Computed values

crystal	symmetry	system	theory	IP [eV]
half-Heusler TiIrSb	F-43m	(100) face, Ir-terminated, with TiSb beneath, from the bulk band edges	r²SCAN	4.88
AgCuZnSiTe4	I-4	(101) face, terminated by half a plane of Zn, with Te beneath, from the bulk band edges	HSE	5.34
vacancy-ordered double perovskite Cs2HfI6	-	(110) face, terminated by half a plane of I, with Cs2HfI2 beneath, from the bulk band edges	HSE	6.49
Ba2Zn3As2O2	I4/mmm	(103) surface, ending in BaZn over As, from the bulk band edges	r²SCAN	3.01
SbF5	C2/c	(110) face, F-terminated, with F, F, F and F beneath, from the bulk band edges	HSE	12.12
ScSbTe3	Pnma	(001) face, Te-terminated, with Sb beneath, from the bulk band edges	HSE	5.24
HgAl2S4	I-4	(001) face, terminated by half a plane of Al, with 2 S beneath, from the bulk band edges	r²SCAN	7.58
Cu5O4(PO4)2	P-1	(100) face, terminated by O (out of 3 O), with O, half a plane of P, 2 O (out of 3 O) and O beneath, from the bulk band edges	r²SCAN	8.84
NiSb2O6	P42/mnm	(110) surface, ending in 3 O over Ni2Sb4O6, from the bulk band edges	HSE	9.14
CaLaPS	R3m	(10-17) surface, ending in half a plane of Ca over P, from the bulk band edges	HSE	4.13
Ag4Bi2O5	Pnna	(001) surface, ending in Bi2O2 over Ag (out of AgO), O (out of AgO) and 2 O, from the bulk band edges	r²SCAN	4.58
Ag2Cr2O7	P-1	(010) face, terminated by half a plane of O, with O beneath, from the bulk band edges	r²SCAN	7.04